Compound; Space group; Functional; Crystallographic density Dx [g/cm3]; Formation energy ΔEcp relative to the most competing phases [meV atom⁻¹]; E_coh per atom [eV per atom]; DOS at the Fermi level [per eV per atom]
ScReGe2; Pbam; DFT-r2SCAN; 9.42; -58; 5.34; 0.28